First-principles data

Na2HgGeO4 in Pmn21 by a fit to the RPA's screening (on r2SCAN's bands) => inverse range of the screening 1.26 Å⁻¹
triclinic NbS3 by a fit to the RPA's screening (on r2SCAN's bands) => inverse range of the screening 1.35 Å⁻¹
Li2Hg3Cd6SnTe4Se8 in P-4 by a fit to the RPA's screening (on r2SCAN's bands) => inverse range of the screening 1.14 Å⁻¹
cubic Ca2Si by a fit to the RPA's screening (on r2SCAN's bands) => inverse range of the screening 1.12 Å⁻¹
monoclinic CaSn(PO4)2 in No. 12 by a fit to the RPA's screening (on r2SCAN's bands) => inverse range of the screening 1.42 Å⁻¹
ZnSi2CN2 in P63mc by a fit to the RPA's screening (on r2SCAN's bands) => inverse range of the screening 1.44 Å⁻¹
cubic Sc2GeSe4 in No. 227 by a fit to the RPA's screening (on r2SCAN's bands) => inverse range of the screening 1.18 Å⁻¹
orthorhombic MgZnO2 in No. 59 by a fit to the RPA's screening (on r2SCAN's bands) => inverse range of the screening 1.48 Å⁻¹
tetragonal MgPdTeO6 in No. 102 by a fit to the RPA's screening (on r2SCAN's bands) => inverse range of the screening 1.39 Å⁻¹
rhombohedral Ti2OsIr2Ge2 in No. 160 by a fit to the RPA's screening (on r2SCAN's bands) => inverse range of the screening 1.49 Å⁻¹
rhombohedral Ca2Mg2Zn4As2Te3Se2 in No. 160 by a fit to the RPA's screening (on r2SCAN's bands) => inverse range of the screening 1.21 Å⁻¹